We ran ωB97M-V//r2SCAN+rVV10 on an inhibitor layer of butylphosphonic acid (bound by BuPO3H2 + OH* → PC4H10O3* + H2O) on amorphous HfO₂ with 6.7 OH/nm² (1.19 nm² supercell) (remark: r2SCAN+rVV10 missed its lab check on layers' densities and losses; one patch of a glass that a learned potential made; sensitive to the site; some protons have moved) and found that its saturation uptake per unit area, until sites run out or further molecules gain over 1.2 eV less than the first is 3.3 molecules per nm².
We ran r2SCAN-D4//ωB97X-D3(BJ) on the gas-phase dissociative ionization e⁻ + Ir(hfac)(CO) → Ir(hfac)⁺ + CO + 2 e⁻ (hfac: hexafluoroacetylacetonato) (remark: not checked against measurements) and found that its thermodynamic energy threshold E_thr at 0 K is 11.25 eV.